[MACE-MPA-0 (machine-learned potential)] ZrTi2GeO8 (space group Pm): formation enthalpy = -2.87 eV/atom
[PET-MAD-S 1.6 (machine-learned potential)] GaAlN2 (space group P3m1): formation enthalpy = -1.16 eV/atom
[SCAN] Sn3SiGe (space group Pm): formation enthalpy = 0.12 eV/atom
[PW91] C49 TiSi2 (remark: doubtful: it includes the strain energy of another functional's geometry): formation enthalpy = -0.53 eV/atom; vs observed: TiSi2 (Fddd): formation enthalpy -42.9 kcal/mol (298 K)
[DFT-PBEsol] Pt6Li3Pd (space group Pm): formation enthalpy = -0.35 eV/atom
[PBE+D3(BJ)] InS (space group P6_3/mmc), two-dimensional crystal, layer number N = 1: formation enthalpy = -0.54 eV/atom
[DFT (LDA)] PdNb2O3S3 (space group Cm) (remark: doubtful: it includes the strain energy of another functional's geometry): formation enthalpy = -1.68 eV/atom
[DFT-PBE] BaSrTi2O6 (space group I4mm): formation enthalpy = -3.14 eV/atom
[DFT (LDA)] hexagonal Y2O3 (space group P-3m1): formation enthalpy = -3.91 eV/atom; vs observed: Y2O3 (Ia-3): formation enthalpy -1906.7 kJ/mol
[DFT-PBEsol] spinel CoRh2O4: formation enthalpy = -0.74 eV/atom
[DFT-r2SCAN] Al4PAs3 (space group I-42m) (remark: doubtful: it includes the strain energy of another functional's geometry): formation enthalpy = -0.66 eV/atom
[PBE+D3] In9Ga3Se6TeS5 (space group P31m) (remark: doubtful: it includes the strain energy of another functional's geometry): formation enthalpy = -0.55 eV/atom
[DFT (LDA)] ZrTe2 (space group P-3m1), two-dimensional crystal, layer number N = 1: formation enthalpy = -0.86 eV/atom
[DFT-PBE] T′-phase Nd2CuO4: formation enthalpy = -2.57 eV/atom
[DFT-PBE] PtPdGeSi (space group Pmc21): formation enthalpy = -0.51 eV/atom
[PBE+D3(BJ)] 1T-TaSe2, two-dimensional crystal, layer number N = 1: formation enthalpy = -0.67 eV/atom